Computed values

[PBEsol] palladium silver fluoride (PdAgF4) (space group No. 14), (001) slab, t_film = 8.4 Å: electron work function = 6.89 eV
[r²SCAN] TaCu5 (space group P4/mmm), (110) surface, 5.7 Å film: electron work function = 4.45 eV
[PBEsol] niobium titanium carbide (Nb5TiC6) (space group No. 12), (010) slab, t_film = 9.4 Å: electron work function = 3.86 eV
[r²SCAN] Ba-Au-Ag compound Ba3Au3Ag2 (space group No. 63), (010) slab, t_film = 11.6 Å: electron work function = 2.12 eV
[HSE06] Mn-Co compound Mn3Co7 (space group No. 123), (101) slab, t_film = 7.2 Å (remark: not the ground state; doubtful): electron work function = 4.17 eV
[r²SCAN+D3(BJ)] Mg-Ag-Cu compound MgAg2Cu (space group No. 139), (100) slab, t_film = 8.0 Å: electron work function = 4.06 eV
[r²SCAN+D3(BJ)+SOC] lanthanum silver silicide (LaAg2Si2) (space group No. 139), (100) slab, t_film = 6.4 Å: electron work function = 3.93 eV
[PBEsol] tungsten molybdenum germanide (WMo2Ge6) (space group No. 69), (010) slab, t_film = 8.2 Å: electron work function = 4.45 eV
[r²SCAN] Sc2BiS (space group R-3m), (11-20) surface, 5.7 Å film: electron work function = 3.85 eV
[PBEsol] europium vanadium oxide (EuVO4) (space group No. 88), (001) slab, t_film = 5.7 Å: electron work function = 6.81 eV
[PBEsol] Mn-Ga-Al compound Mn3Ga2Al2 (space group No. 12), (100) slab, t_film = 8.1 Å: electron work function = 4.39 eV
[HSE06] Y-Au-Al compound YAu6Al (space group No. 12), (010) slab, t_film = 4.3 Å: electron work function = 4.59 eV